Calculated properties

When an oxygen divacancy in monoclinic hafnium dioxide [#14] (in its lowest form at each charge) is calculated with DFT-HSE06 (remark: the pair may not be bound; not checked against measurements), the relaxation volume in charge state +2 with the Fermi level at the valence band maximum is -0.4 Å^3, the relaxation volume in charge state +2 with the Fermi level at the conduction band minimum is -0.2 Å^3, the biaxial strain coefficient of the formation energy ((001) plane, tensile strain positive) in charge state +2, Fermi energy at the valence-band maximum is 33 meV/% and the strain coefficient of the formation energy for uniaxial stress along [100], tension positive, charge state q = +2, EF = VBM is 38 meV/%.
We ran DFT-r2SCAN on the complex formed by a substitutional Si impurity at the Ga site and an O self-interstitial in indium gallium zinc oxide [#10] (with its cations ordered, in its lowest form at each charge) (remark: not checked against measurements) and found that its relaxation volume in charge state -1 with the Fermi level at the valence band maximum is 1.7 Å^3, its relaxation volume in charge state -1 with the Fermi level at the conduction band minimum is -1.4 Å^3, its biaxial strain coefficient of the formation energy ((001) plane, tensile strain positive) in charge state -1, Fermi energy at the valence-band maximum is -188 meV/% and its strain coefficient of the formation energy for uniaxial stress along [100], tension positive, charge state q = -1, EF = VBM is -31 meV/%.